Calculations on TiZr2C (P63/mmc) (biaxially strained by +1.6% in the (0001) plane) with PBEsol yield a lattice parameter a of 3.270 Å, a c-axis length of 14.89 Å, a density ρ of 5.835 g/cm3, a mean NN distance of 2.488 Å, a minimum first-shell coordination distance d_min of Zr of 2.294 Å and a d_max from Zr to its first coordination shell of 2.294 Å. Calculations on Al3CuPt (P3m1) with EAM (force field) (remark: doubtful: it relaxed to a cell whose proportions differ from the given one's by over 8%) yield a volume of 16 Å^3/atom.